First-principles data

r2SCAN on HSE06 geometries gives Li<sub>i</sub>-Zn<sub>Ga</sub> in monoclinic gallium(III) oxide (charge +1, spin 1/2, on the Ga site with 4 O at a mean 1.84 Å, about C1 symmetry, nucleus: O with 2 Ga at 1.90 to 2.01 Å and 1 Zn at 1.92 Å, with the most spin) (remark: in a test radical the isotropic part was over 25% off the all-electron value) a ¹⁷O Fermi contact term of -100 MHz and an axial component of the ¹⁷O hyperfine tensor, (A∥ − A<sub>iso</sub>)/2 of -88.7 MHz. PBEsol on HSE06 geometries gives C on O's site next to Sc on Hf's site in monoclinic HfO2 (space group P21/c) (charge +1, spin 1, on the O site with 3 Hf at a mean 2.08 Å, about C1 symmetry, nucleus: O with 3 Hf at 2.05 to 2.12 Å, 2.74 Å from the atom with the most spin) (remark: the ground state is unsure) a ¹⁷O Fermi contact term of -6.18 MHz, an axial component of the ¹⁷O hyperfine tensor, (A∥ − A<sub>iso</sub>)/2 of -4.08 MHz and a site spin magnetisation (Voronoi-cell integration) of 0.056 electrons. PBEsol on HSE06 geometries gives Y<sub>Hf</sub>-C<sub>O</sub> in ordered Hf<sub>0.5</sub>Zr<sub>0.5</sub>O<sub>2</sub> (space group Pc) (polar orthorhombic phase, Hf and Zr in alternate (001) planes, charge 0, spin 1/2, on the O site with 2 Hf and 2 Zr at a mean 2.19 Å, about C1 symmetry, nucleus: O with 2 Zr at 1.99 to 2.15 Å and 1 Y at 2.25 Å, 2.62 Å from the atom with the most spin) (remark: this charge is never the stable one) a ¹⁷O Fermi contact term of -14.0 MHz, an axial component of the ¹⁷O hyperfine tensor, (A∥ − A<sub>iso</sub>)/2 of -5.58 MHz and a site spin magnetisation (Voronoi-cell integration) of 0.040 electrons. DD-PBE0 on HSE06 geometries gives Vac<sub>Al</sub>-N<sub>O</sub> in theta-aluminum oxide (charge -2, spin 1, on the Al site with 4 O at a mean 1.77 Å and the O site with 3 Al at a mean 1.83 Å, about Cs symmetry, nucleus: O with 4 Al at 1.80 to 2.03 Å, 2.68 Å from the atom with the most spin, mean of 2 alike) a ¹⁷O Fermi contact term of -4.30 MHz, an axial component of the ¹⁷O hyperfine tensor, (A∥ − A<sub>iso</sub>)/2 of -2.15 MHz, an electric quadrupole interaction constant eQV_zz/h of O-17 of -1.00 MHz and a site spin magnetisation (Voronoi-cell integration) of 0.021 electrons. HSE06 gives the point defect Sc<sub>Mg</sub> in magnesia (charge 0, spin 1/2, about D4h symmetry, nucleus: O with 5 Mg at 2.02 to 2.11 Å and 1 Sc at 2.21 Å, 2.21 Å from the atom with the most spin, mean of 4 alike) a ¹⁷O Fermi contact term of 1.42 MHz, an axial component of the ¹⁷O hyperfine tensor, (A∥ − A<sub>iso</sub>)/2 of -4.36 MHz, an electric quadrupole interaction constant eQV_zz/h of O-17 of -0.75 MHz, a nuclear quadrupole coupling asymmetry η of 0.22, a site spin magnetisation (Voronoi-cell integration) of 0.040 electrons and a p-projected spin magnetization within the atom's PAW sphere of 0.010 electrons. DD-PBE0 on HSE06 geometries predicts that N on O's site next to Y on Ti's site in anatase TiO2 (space group I41/amd) (charge -1, spin 1/2, about C2v symmetry, nucleus: O with 3 Ti at 1.92 to 1.99 Å, 2.7 Å from the atom with the most spin, mean of 4 alike) (remark: this charge is never the stable one) has a ¹⁷O Fermi contact term of -11.9 MHz, an axial component of the ¹⁷O hyperfine tensor, (A∥ − A<sub>iso</sub>)/2 of -6.87 MHz, an electric quadrupole interaction constant eQV_zz/h of O-17 of -0.92 MHz and a site spin magnetisation (Voronoi-cell integration) of 0.042 electrons. r2SCAN on HSE06 geometries predicts that P<sub>Si</sub>-B<sub>Si</sub> in zircon-type hafnium orthosilicate (charge -1, spin 1/2, about C1 symmetry, nucleus: O with 1 P at 1.60 Å and 2 Hf at 2.21 to 2.27 Å, 1.6 Å from the atom with the most spin) (remark: this charge is never the stable one; in a test radical the isotropic part was over 25% off the all-electron value) has a ¹⁷O Fermi contact term of -22.3 MHz and an axial component of the ¹⁷O hyperfine tensor, (A∥ − A<sub>iso</sub>)/2 of -4.36 MHz. DD-PBE0 on HSE06 geometries predicts that the point defect Mn<sub>Zr</sub> in monoclinic zirconium dioxide (space group P2<sub>1</sub>/c) (charge 0, spin 3/2, about C1 symmetry, nucleus: O with 1 Mn at 1.84 Å and 2 Zr at 2.10 to 2.18 Å, 1.84 Å from the atom with the most spin) has a ¹⁷O Fermi contact term of 0.67 MHz, an axial component of the ¹⁷O hyperfine tensor, (A∥ − A<sub>iso</sub>)/2 of 4.66 MHz, an electric quadrupole interaction constant eQV_zz/h of O-17 of -4.72 MHz and a site spin magnetisation (Voronoi-cell integration) of 0.023 electrons. PBEsol on HSE06 geometries gives Al on Ge's site next to N on O's site in rutile GeO2 (space group P42/mnm) (charge +1, spin 1/2, about C1 symmetry, nucleus: O with 2 Ge at 1.85 to 1.87 Å and 1 Al at 1.92 Å, 2.39 Å from the atom with the most spin) (remark: this charge is never the stable one) a ¹⁷O Fermi contact term of -6.20 MHz, an axial component of the ¹⁷O hyperfine tensor, (A∥ − A<sub>iso</sub>)/2 of -16.9 MHz, an electric quadrupole interaction constant eQV_zz/h of O-17 of 5.57 MHz and a site spin magnetisation (Voronoi-cell integration) of 0.101 electrons. r2SCAN on HSE06 geometries predicts that Vac<sub>O</sub>-F<sub>O</sub> in zirconium orthosilicate (space group I4<sub>1</sub>/amd) (charge 0, spin 1/2, about Cs symmetry, nucleus: O with 1 Si at 1.63 Å and 2 Zr at 2.14 to 2.26 Å, 3.05 Å from the atom with the most spin, mean of 2 alike) (remark: this charge is never the stable one; in a test radical the isotropic part was over 25% off the all-electron value) has a ¹⁷O Fermi contact term of -25.8 MHz and an axial component of the ¹⁷O hyperfine tensor, (A∥ − A<sub>iso</sub>)/2 of -5.45 MHz. PBEsol on HSE06 geometries gives Re on Si's site in α-quartz SiO2 (space group P3221) (charge +1, spin 1, about C2 symmetry, nucleus: O with 2 Si at 1.60 to 1.62 Å, 4.14 Å from the atom with the most spin, mean of 2 alike) a ¹⁷O Fermi contact term of -1.03 MHz, an axial component of the ¹⁷O hyperfine tensor, (A∥ − A<sub>iso</sub>)/2 of -0.32 MHz, an electric quadrupole interaction constant eQV_zz/h of O-17 of -4.93 MHz and a site spin magnetisation (Voronoi-cell integration) of 0.003 electrons.